DFT results

LDA run on Cs2SnCl6 (Fm-3m) finished: E_form = -1.8 eV per atom
PBE run on rhombohedral Li2Zn (R3m) finished: E_form = -0.1 eV per atom